First-principles data

Calculations on the (010) surface of monoclinic NiAuSn4 (P21/c) (12.7-Å-thick slab) with GAM yield a calculated E_gap of 0.00 eV.

With DFT-PBEsol, we obtain for the (100) surface of D023 ZrAl3 (I4/mmm) (4.0 Å film) a calculated E_gap of 0.00 eV. In experiments on bulk ZrAl3 (tetragonal, I4/mmm), the band gap is 0 eV (a metal, no gap).

With DFT (r2SCAN), we obtain for tetragonal LaIr2GeSi (I4mm) a calculated E_gap of 0.00 eV.

With hybrid DFT (HSE06), we obtain for the (010) surface of monoclinic Sc6As5Se (C2/m) (5.7-Å-thick slab) a calculated E_gap of 0.00 eV.

Calculations on tetragonal BaTiP2 (P4/nmm) with hybrid DFT (HSE06) yield a calculated E_gap of 0.00 eV.

Calculations on the (100) surface of monoclinic Mg2ZnN2 (C2/m) (4.6-Å-thick slab) with HISS yield a calculated E_gap of 0.79 eV.

With DFT (r2SCAN), we obtain for tetragonal AlNi6Cu (P4/mmm) a calculated E_gap of 0.00 eV.

Calculations on the (001) surface of orthorhombic La2GaTe (Cmcm) (13.1-Å-thick slab) with hybrid DFT (HSE06) yield a calculated E_gap of 0.00 eV.

With MS-PBEl, we obtain for LiSnBr3 (P21/m) a calculated E_gap of 2.79 eV.

With vdW-DF-cx, we obtain for the (11-20) surface of rhombohedral CoPdGe2Si2 (R3m) (7.9-Å-thick slab) a calculated E_gap of 0.00 eV.

With hybrid DFT (HSE06), we obtain for the (100) surface of orthorhombic Rh3GeBi2 (Cmc21) (5.8-Å-thick slab) a calculated E_gap of 0.00 eV.

Calculations on Ir3Rh (P63/mmc) with PBEsol+DMFT yield a calculated E_gap of 0.00 eV.

With HSEsol, we obtain for the (100) surface of SrRhGa3 (I4mm) (13.0 Å film) a calculated E_gap of 0.00 eV.

With hybrid DFT (HSE06), we obtain for monoclinic potassium manganese trichloride (P21/m) (remark: not the ground state) a calculated E_gap of 4.96 eV.

Calculations on orthorhombic Cd2STe (Pmc21) with DFT-PBEsol yield a calculated E_gap of 0.58 eV.

With HSE03, we obtain for rhombohedral CaSnGeP2 (R3m) a calculated E_gap of 0.23 eV.

Calculations on the (11-20) surface of RbZnP (P63/mmc) (10.1 Å film) with r2SCAN+D4 yield a calculated E_gap of 1.55 eV.

With hybrid DFT (HSE06), we obtain for the (110) surface of MgHfPtPd (F-43m) (11.4 Å film) a calculated E_gap of 0.00 eV.

Calculations on monoclinic Ni3AlAg2Cu9 (Cm) with HISS yield a calculated E_gap of 0.00 eV.

Calculations on the (11-20) surface of trigonal Ir2RhCo3 (P3m1) (7.9-Å-thick slab) with SOGGA yield a calculated E_gap of 0.00 eV.

With hybrid DFT (HSE06), we obtain for monoclinic BaScAuSe3 (P21/m) a calculated E_gap of 1.05 eV.

With DFT (r2SCAN), we obtain for the (110) surface of tetragonal RuRh4Al5 (P4/mmm) (6.3-Å-thick slab) a calculated E_gap of 0.00 eV.

With hybrid DFT (HSE06), we obtain for the (11-20) surface of Pb3CdS2Se2 (R-3m) (8.3 Å film) a calculated E_gap of 2.11 eV.

Calculations on a two-dimensional crystal of monoclinic PtSn2Nb2S10 (Cm) (1 ML) with HSE06+D3(BJ) yield a calculated E_gap of 0.32 eV.